Calculated properties

1. AuCu in Pm-3m, +1.2% biaxial strain in the (001) plane: DFT-r2SCAN (remark: doubtful: the k-mesh, or the interpolation on it, may be too coarse) strain-induced change in total energy -1.296 meV atom⁻¹
2. Mg<sub>2</sub>O<sub>6</sub>PbZr in R3, +1% (0001) biaxial strain: SCAN strain-induced change in total energy 2.209 meV atom⁻¹, ⟨σ<sub>∥</sub>⟩ (tension positive) 3.203 GPa
3. Ca3GeO in Imma, +2.25% uniaxial strain along [010], other dimensions held: DFT-r2SCAN strain-induced change in total energy 4.058 meV atom⁻¹, axial stress under uniaxial loading (tensile positive) 2.686 GPa
4. Chevrel-phase Mo<sub>3</sub>S<sub>4</sub>, -1.5% axial strain in the [1-100] direction: CHGNet 0.3.0 (machine-learned potential) strain-induced change in total energy 0.369 meV atom⁻¹, axial stress under uniaxial loading (tensile positive) -0.330 GPa
5. COSe in R3m, +1.5% biaxial strain in the (10-10) plane: rVV10 strain-induced change in total energy 0.765 meV atom⁻¹, ⟨σ<sub>∥</sub>⟩ (tension positive) 0.343 GPa
6. HfInPd<sub>2</sub> in P4/mmm, -0.8% (001) biaxial strain: MACE-MPA-0 (machine-learned potential) strain-induced change in total energy 1.193 meV atom⁻¹, ⟨σ<sub>∥</sub>⟩ (tension positive) -1.288 GPa
7. Ag<sub>2</sub>CoSiTe<sub>4</sub> in I-42m, +0.8% (001) biaxial strain: PET-OMat-S (machine-learned potential) strain-induced change in total energy 0.484 meV atom⁻¹, ⟨σ<sub>∥</sub>⟩ (tension positive) 0.331 GPa
8. Cu<sub>2</sub>GeTe<sub>4</sub>Zn in I-4, +0.5% axial strain in the [001] direction: DFT-r2SCAN strain-induced change in total energy 0.098 meV atom⁻¹, axial stress under uniaxial loading (tensile positive) 0.229 GPa
9. β-plumbic oxide in P4<sub>2</sub>/mnm, (110) in-plane biaxial strain of +1%, no out-of-plane cell relaxation: SCAN+rVV10 strain-induced change in total energy 2.514 meV atom⁻¹, ⟨σ<sub>∥</sub>⟩ (tension positive) 3.991 GPa
10. Hg<sub>2</sub>MgTe<sub>4</sub>Zn in Pmm2, -3% axial strain along [001] at fixed cross-section: optB88-vdW strain-induced change in total energy 4.809 meV atom⁻¹, axial stress under uniaxial loading (tensile positive) -1.508 GPa
11. TaNb5C6 in R32, -0.5% biaxial strain in the (0001) plane: PET-MAD-S 1.6 (machine-learned potential) strain-induced change in total energy 1.338 meV atom⁻¹, ⟨σ<sub>∥</sub>⟩ (tension positive) -3.275 GPa
12. Mo<sub>3</sub>Nb<sub>4</sub>W<sub>2</sub> in P-3m1, +1% (0001) biaxial strain: PET-OMat-S (machine-learned potential) strain-induced change in total energy 2.766 meV atom⁻¹, ⟨σ<sub>∥</sub>⟩ (tension positive) 2.641 GPa
13. epsilon-Au<sub>3</sub>In, +0.75% (001) biaxial strain: DFT-PBEsol (remark: doubtful) strain-induced change in total energy 1.013 meV atom⁻¹
14. AlAs<sub>4</sub>BGa<sub>6</sub>N<sub>4</sub> in P1, +1.5% (001) biaxial strain: PET-OMat-S+D3(BJ) (machine-learned potential) strain-induced change in total energy 4.363 meV atom⁻¹, ⟨σ<sub>∥</sub>⟩ (tension positive) 2.898 GPa
15. AuEu in Cmcm, +0.8% (001) biaxial strain: PET-OMat-S (machine-learned potential) strain-induced change in total energy 0.544 meV atom⁻¹, ⟨σ<sub>∥</sub>⟩ (tension positive) 0.386 GPa
16. HfN<sub>8</sub>Ti<sub>6</sub>Zr in Fmmm, strained +1.5% in shear between [100] and [010]: PET-OMAD-S (machine-learned potential) strain-induced change in total energy 0.762 meV atom⁻¹, shear stress σ<sub>s</sub> 1.651 GPa
17. Ag<sub>6</sub>GeO<sub>8</sub>S in I4<sub>1</sub>/amd, -0.5% (001) biaxial strain: SevenNet-l3i5 (machine-learned potential) strain-induced change in total energy 0.136 meV atom⁻¹, ⟨σ<sub>∥</sub>⟩ (tension positive) -0.304 GPa
18. HfScIr2 in P42/mmc, +2.4% uniaxial strain along [100]: DFT-r2SCAN (remark: doubtful) strain-induced change in total energy -7.615 meV atom⁻¹
19. tantalum monophosphide in I4<sub>1</sub>md, +1% axial strain in the [001] direction: SCAN+rVV10 strain-induced change in total energy 0.954 meV atom⁻¹, axial stress under uniaxial loading (tensile positive) 1.895 GPa
20. Mo<sub>3</sub>W in P2/m, -0.75% axial strain in the [001] direction: EAM (force field) strain-induced change in total energy 0.983 meV atom⁻¹, axial stress under uniaxial loading (tensile positive) -2.665 GPa
21. CrMo<sub>4</sub>Si<sub>3</sub> in I4/mcm, (100) in-plane biaxial strain of +1%, no out-of-plane cell relaxation: MACE-MPA-0 (machine-learned potential) strain-induced change in total energy 4.696 meV atom⁻¹, ⟨σ<sub>∥</sub>⟩ (tension positive) 5.269 GPa
22. platinous sulfide in P4<sub>2</sub>/m, strained +0.75% in shear between [100] and [001]: DFT-r2SCAN strain-induced change in total energy 0.145 meV atom⁻¹, shear stress σ<sub>s</sub> 0.358 GPa
23. Ge<sub>3</sub>Mo<sub>5</sub> in I4/mcm, strained +2.25% in shear between [100] and [001]: PET-OMat-S (machine-learned potential) strain-induced change in total energy 1.801 meV atom⁻¹, shear stress σ<sub>s</sub> 1.684 GPa
24. C<sub>12</sub>H<sub>8</sub>O<sub>4</sub>S<sub>4</sub> in C222<sub>1</sub>, -2.4% (001) biaxial strain: SevenNet-l3i5+D3(BJ) (machine-learned potential) strain-induced change in total energy 2.751 meV atom⁻¹, ⟨σ<sub>∥</sub>⟩ (tension positive) -1.903 GPa